DFT results

formula & system & method & remark & thermochemical threshold energy at 0 K [eV] \\
\hline
dissociative electron attachment to gas-phase SnCl$_2$Br yielding Cl⁻ and SnClBr & - & CCSD(T)//ωB97X-D3(BJ) & not checked against measurements & -1.70 \\
the gas-phase dissociative ionization e⁻ + MoH2F3 → MoH2F2 + F⁺ + 2 e⁻ & - & ωB97M-V//ωB97X-D3(BJ) & not checked against measurements; a ground state's spin is unsure & 21.74 \\
gas-phase dissociative electron attachment e⁻ + Hdmamp → dmamp⁻ + H & parent molecule: 1-dimethylamino-2-methyl-2-propanol, dmamp: 1-dimethylamino-2-methyl-2-propoxyl radical & B2GP-PLYP-D3(BJ)//ωB97X-D3(BJ) & not checked against measurements & 2.45 \\
gas-phase dissociative electron attachment e⁻ + GeH2Me → GeHMe⁻ + H & - & ωB97M-V//ωB97X-D3(BJ) & not checked against measurements & 1.60 \\
formation of a rearranged SnOBr⁺ ion via e⁻ + SnOBr$_2$ → SnOBr⁺ + Br + 2e⁻ in the gas phase & - & r2SCAN-D4//ωB97X-D3(BJ) & not checked against measurements & 10.87 \\
gas-phase dissociative electron attachment e⁻ + Mo(EtCp)(CO) → Mo(EtCp)⁻ + CO & - & B2GP-PLYP-D3(BJ)//ωB97X-D3(BJ) & not checked against measurements; spin-contaminated & 1.69 \\
the gas-phase dissociative electron attachment e⁻ + HfPh(OMe)3 → Hf(OMe)3⁻ + Ph & - & ωB97M-V//ωB97X-D3(BJ) & not checked against measurements & 3.57 \\
gas-phase DEA channel AlH(OH)$_2$ + e⁻ → AlH(OH) + OH⁻ & - & CCSD(T)//ωB97X-D3(BJ) & not checked against measurements & 3.80 \\
gas-phase reaction e + SiCl$_2$(OSiH$_3$) → SiCl$_2$ + SiH$_3$O⁺ + 2e with rearrangement of the cation & - & CCSD(T)//ωB97X-D3(BJ) & not checked against measurements & 9.99 \\
dissociative electron capture by gaseous TaCl$_5$(PH$_3$) to give TaCl$_4$(PH$_3$)⁻ and atomic chlorine & - & B2GP-PLYP-D3(BJ)//ωB97X-D3(BJ) & not checked against measurements & 1.92 \\
gas-phase dissociative ionization e⁻ + CoCl2(NCMe) → CoCl(NCMe) + Cl⁺ + 2 e⁻ & NCMe: acetonitrile & ωB97M-V//ωB97X-D3(BJ) & not checked against measurements & 16.46 \\
dissociative electron ionisation of an isolated CH$_3$I molecule into CH$_2$I⁺, atomic hydrogen and 2 outgoing electrons & - & CCSD(T)//ωB97X-D3(BJ) & - & 12.53 \\